Within transition-state theory on r2SCAN+rVV10, the reaction AcOH → OAc* + H* (by O-H scission; AcOH = acetic acid) on wurtzite CoO(0001) with 5.7 bridging OH per nm² (a model of native cobalt oxide) (supercell area 1.40 nm², p_gas = 10 Pa) (remark: this method missed its lab check on sticking probabilities; no saddle was found; the product can fall back, so it assumes a further step that takes 1 s) is found to have a base-10 logarithm of the per-site net rate in s⁻¹ at 150 °C, assuming no competing reactions of 4.5, a base-10 logarithm of the per-site net rate in s⁻¹ at 250 °C, assuming no competing reactions of 3.7, a base-10 logarithm of the per-site net rate in s⁻¹ at 350 °C, assuming no competing reactions of 1.0 and a base-10 logarithm of the per-site net rate in s⁻¹ at 450 °C, assuming no competing reactions of -0.9. Within harmonic transition-state theory on RPBE//rev-vdW-DF2, the reaction Ta((CH3)3CNH)(NH3)* → Ta((CH3)3CNH2)(NH2)* on N-terminated ε-TaN(10-11) is found to have a log₁₀ of the forward rate constant k_f (s⁻¹) at 200 °C of 6.7, a log₁₀ of the forward rate constant k_f (s⁻¹) at 300 °C of 7.7, a log₁₀ of the forward rate constant k_f (s⁻¹) at 400 °C of 8.5 and a log10 k_r (s⁻¹) for the reverse reaction at 300 °C of 4.4. Within r2SCAN+rVV10, a free-standing (100) film of 8 cation layers cut from antipolar orthorhombic (Pbca) HfO2 (indexed on a 10.0 × 5.2 × 5.0 Å cell, bare) (remark: not checked against measurements) is found to have a surface stress σ_s parallel to the 5.04 Å side of the cell (+ tensile, − compressive) of -2.25 N/m, an in-plane surface stress normal to the 5.04 Å lattice vector (positive = tensile) of 0.88 N/m and a shear surface stress along the 5.04 Å cell edge (absolute value) of 0.01 N/m. P on Si's site next to interstitial H in alpha-quartz SiO2 (P3221) (charge -1, spin 1/2, about C1 symmetry, nucleus: H with 1 P at 1.44 Å, part of the defect, 1.44 Å from the atom with the most spin) was studied in PBEsol on HSE06 geometries (remark: this charge is never the stable one), where its ¹H Fermi contact coupling equals 168 MHz, its T(¹H) (A∥ = A_iso + 2T) equals 5.19 MHz and its spin density integrated over the atom's Voronoi cell equals 0.134 electrons. Within harmonic transition-state theory on optB88-vdW//rev-vdW-DF2, the reaction Si2H6* + Cl* → SiH3SiH2* + HCl* on Ru/Si-terminated CsCl-type RuSi(110) (remark: the same calculation in rev-vdW-DF2 missed its lab check on barriers; an adsorbate has partly split) is found to have a log10 k_fwd (s⁻¹ per site, unit coverages) at 200 °C of 5.3, a log10 k_fwd (s⁻¹ per site, unit coverages) at 300 °C of 6.7 and a log10 k_fwd (s⁻¹ per site, unit coverages) at 400 °C of 7.7. Diffusion of interstitial Zn in m-ZrO₂ (path: the lowest for long-range travel within one plane, charge +2) was studied in r2SCAN meta-GGA (remark: a rival form or path lies close; not checked against measurements), where its lowest principal value of the migration dipole tensor, P_saddle − ⟨P_ground⟩ with the ground state averaged over its orientations (positive when it dilates the lattice) equals -4.9 eV, its ΔP_2 (ΔP_1 ≤ ΔP_2 ≤ ΔP_3), principal values of the saddle-point elastic dipole minus the orientation-averaged ground-state dipole, positive = expansive equals 16.5 eV and its largest principal value of the saddle-point elastic dipole tensor relative to the orientationally averaged ground-state dipole tensor (positive for lattice expansion) equals 20.1 eV. Within r2SCAN-D4/SMD//B3LYP-D4, the aqueous cleavage of the Si-Sb bond of SiH2(OH)-SbH2 (a cluster model of antimony-doped silicon) by HF2⁻ (extra explicit waters: 3, etchant: 1 M, mechanism: associative) (remark: this method missed its lab check; in ωB97M-V/SMD it lies below a neighboring minimum, so is no barrier from that side) is found to have a relative Gibbs energy of TS2 (Si-Sb cleavage and H transfer, 25 °C, separated reactants = 0) of 27.5 kJ mol⁻¹. an isolated neutral Si–W atom pair (energies in the center-of-mass system, collision at zero impact parameter, lowest state found) was studied in scalar-relativistic PBE0 (remark: not checked against measurements), where its minimum interatomic separation R_min in a collision at 300 eV equals 0.795 Å, its minimum interatomic separation R_min in a collision at 1000 eV equals 0.562 Å and its minimum interatomic separation R_min in a collision at 3000 eV equals 0.3933 Å. the gas-phase reaction Al(NEt2)3 + HF → AlF(NEt2)2 + HNEt2 was studied in ωB97M-V//PBE0-D3(BJ) (remark: not checked against measurements), where its reaction enthalpy ΔH_r at T = 298 K equals -105.5 kJ mol⁻¹, its ΔG (298 K, 1 bar) equals -120 kJ mol⁻¹, its ΔG (500 K, 1 bar) equals -130 kJ mol⁻¹ and its ΔG (700 K, 1 bar) equals -140 kJ mol⁻¹. In on Mg's site in MgO (Fm-3m) (charge +1, no free-carrier scattering, 1e20 defects/cm³, 300 K, relaxation-time approximation) was studied in r2SCAN + T-matrix and Boltzmann transport (remark: this method missed its lab check on dopants that give free carriers; the defect's scattering is probably a little low), where its cut-off frequency below which phonon modes account for 50% of the lattice heat conduction equals 6.8 THz and its phonon mean free path at 50% cumulative thermal conductivity equals 24 nm. Within ωB97X-D3(BJ), gaseous MgI(NH2) (name: amidoiodomagnesium) is found to have a ZPE of 0.680 eV, a minimum harmonic frequency ω_min of 112 cm⁻¹ and a highest vibrational frequency in the harmonic approximation of 3672 cm⁻¹. The band of the antisymmetric N-H stretch of weakly hydrogen-bonded NH2 bonded to Si (2 modes per cell) at the reacting site before the step N-H* + SiMe2(NMe2)2 → N-SiMe2(NMe2)* + HNMe2 on β-Si₃N₄(0001) surface terminated with 6.0 NH₂ and 6.0 NH per nm² (1.5 nm² per periodic cell) was studied in r2SCAN+rVV10, where its d_avg of the bonds involved in the stretching mode equals 1.011 Å, its longitudinal Cartesian force constant between the bonded atoms equals 41.8 eV/Å² and its H-bond length d(H···N) equals 2.24 Å. the reaction (EtCp)* → cyclo[C(CHCH3)CHCHCHCH]* + H* on Mo(110) was studied in rev-vdW-DF2, where its carbon-hydrogen distance in the activated complex (bond being broken) equals 1.47 Å, its ν_imag of the transition state (magnitude, slab frozen) equals 812 cm⁻¹, its net adsorbate charge at the transition state from Bader analysis equals -1.06 e and its zero-point energy contribution to the forward activation barrier equals -0.15 eV. Within ωB97M-V//ωB97X-D3(BJ), Br⁺ fragment ion production via e⁻ + CoBr(CO)₃ → Co(CO)₃ + Br⁺ + 2e⁻ in the gas phase (remark: not checked against measurements; a ground state's spin is unsure) is found to have a thermochemical threshold E_th(0 K) of 14.75 eV. A Ga atom (bonded to 4 O; 3.46 Å from the defect) at interstitial H (charge -1; as H on metal; nearest metals Zn at 1.7 Å, Ga at 1.9 Å, Zn at 2.6 Å, Ga at 2.9 Å and In at 3.0 Å) in amorphous In-Ga-Zn oxide (In:Ga:Zn = 1:2:1) was studied in r2SCAN meta-GGA (remark: not checked against measurements; a learned potential made the glass; usually not the lowest form at this charge; includes a lasting rearrangement of the glass; without the cell's charged background, about 0.2 eV higher per unit of positive charge; with the core hole its sign may differ), where its initial-state Ga 1s core-level binding energy shift relative to the Ga average in the defect-free film equals -0.07 eV and its change in the atom's initial-state Ga 1s binding energy on introducing the defect equals -0.02 eV. Within HSE06 hybrid DFT, a vacancy of N next to a vacancy of Si in Si2N2O (Cmc21) (charge +1, spin 1, about C1 symmetry, nucleus: O with 2 Si at 1.61 to 1.65 Å, 6.53 Å from the atom with the most spin) is found to have a smallest-magnitude principal value of the ¹⁷O hyperfine tensor of -6.11 MHz, a ¹⁷O A-tensor eigenvalue of intermediate magnitude of -6.14 MHz, a ¹⁷O principal hyperfine coupling constant (largest in magnitude) of -10.8 MHz and a core-polarization contribution to the ¹⁷O isotropic hyperfine coupling constant of 1.03 MHz. Within r2SCAN+rVV10, polar orthorhombic (space group No. 29) ZrO₂ with Al on 6.25% of cation sites, compensating V_O on 1.56% and uncompensated V_O on 3.12% of O sites (fully relaxed Zr₃₀Al₂O₆₁ supercell, one special quasi-random structure) is found to have a cell volume per cation of 33.30 Å3 and an average polar anion displacement relative to the fluorite structure of 0.253 Å. Within RPBE on rescaled r2SCAN geometries, a free-standing 0.84 nm thick (10-10) film of MoP (P-6m2) (6 atomic layers, unlike faces with the top one P-terminated, with 9.7 Cl atoms/nm² adsorbed in an ordered layer on the top face, 300 K, current along [0001]) (remark: not checked against measurements; the adsorbed atoms are so close that they probably repel and overlap) is found to have a G_ball/W of 7.76 G₀/nm, a G_ballistic/A of 0.711 ×10¹⁵ S/m², a ballistic conductance per unit area relative to bulk of 0.965, a conductivity relative to bulk at the same constant relaxation time of 0.520 and a ballistic conductance normalised by that of the bare film for the same transport direction of 0.940. Within r2SCAN-D4//ωB97X-D3(BJ), the gas-phase dissociative ionization e⁻ + Me2NNH2 → CH3NNH2 + CH3⁺ + 2 e⁻ (parent molecule: 1,1-dimethylhydrazine) is found to have a thermochemical threshold E_th(0 K) of 12.45 eV. Vacancy-mediated B diffusion on the La sublattice in A-type La₂O₃ (path: the lowest for long-range travel within one plane, charge -3) was studied in HSE06 hybrid DFT (remark: a rival form or path lies close; not checked against measurements), where its lowest principal value of the migration dipole tensor, P_saddle − ⟨P_ground⟩ with the ground state averaged over its orientations (positive when it dilates the lattice) equals -13.6 eV, its ΔP_2 (ΔP_1 ≤ ΔP_2 ≤ ΔP_3), principal values of the saddle-point elastic dipole minus the orientation-averaged ground-state dipole, positive = expansive equals -6.0 eV and its largest principal value of the saddle-point elastic dipole tensor relative to the orientationally averaged ground-state dipole tensor (positive for lattice expansion) equals 5.5 eV. An O atom (bonded to 3 In at 2.11 to 2.22 Å) in amorphous indium-zinc oxide (1:1 In:Zn) (defect-free, melt-quenched sample 4) was studied in r2SCAN with semicore states (remark: such values missed their lab check; a learned potential made the glass), where its ¹⁷O NMR quadrupolar coupling parameter C_Q equals 3.05 MHz. gaseous HfH3(SH) (name: trihydrido(sulfanyl)hafnium) was studied in ωB97M-V//ωB97X-D3(BJ) (remark: not checked against measurements), where its vertical ionization energy equals 10.49 eV, its adiabatic IP (cation undergoes rearrangement) equals 8.91 eV, its vertical electron affinity (VEA) equals 0.44 eV, its EA_ad equals 0.76 eV and its anion vertical electron detachment energy (VEDE) equals 1.12 eV. wurtzite GaN with Y on 33.3% of the cation sites ((0001) film at -3% biaxial strain, one quasi-random Ga32Y16N48 cell) was studied in r2SCAN+rVV10 (remark: this method missed its lab check), where its ε_∞ perpendicular to c equals 5.98 and its high-frequency dielectric constant parallel to the c axis equals 6.09. Within r2SCAN meta-GGA, silicon-doped wurtzite GaN (18.8% of the cation sites) with 6.25% compensating cation vacancies (fully relaxed Ga₃₆Si₉N₄₈ supercell, one special quasi-random structure) (remark: not checked against measurements) is found to have a κ_⊥ (static, perpendicular to c, fixed strain) of 9.45 and a static dielectric constant along c at fixed strain of 10.56.